Computed values

r²SCAN gives Na2Au2P2S6 (space group C2) a mean Bader atomic volume of sodium of 10.7 Å³, a mean Bader atomic volume of gold of 26.0 Å³, a mean Bader atomic volume of phosphorus of 11.4 Å³ and a mean Bader atomic volume of sulfur of 29.4 Å³.
r²SCAN gives Ag2PdMg (space group P4/mmm) an unsigned quadrupole coupling constant (QCC) of Pd of 77.7 MHz, a highest Pd NQR frequency of 23.3 MHz, an electric field gradient Vzz at Ag of 5.86 ×10²¹ V/m² and an Ag quadrupolar asymmetry parameter ηQ of 0.97.